Calculated properties

At the DD-RSH-CAM level, Zr on Al's site in Ga7AlAs8 in F-43m (an ordered alloy) (remark: spin-orbit coupling matters here, and is left out; less sure for a partly filled d or f shell; this method missed its lab check) shows a (+/0) defect level above the top of the valence band of 1.15 eV and a (+/0) defect level below the bottom of the conduction band of 0.56 eV.
At the DD-r2SCAN level, the N–Ca complex (N_O–Ca_Y) in cubic O3Y2 in Ia-3 (lowest formation energy configuration for each q) (remark: not checked against measurements) shows a (2+/+) defect level above the top of the valence band of 2.74 eV, a pressure dependence of the (+2/+1) level above E_V, d(E_T − E_V)/dP of -27 meV/GPa and a d(E_C − E_T)/dp, +2/+1 level of 57 meV/GPa.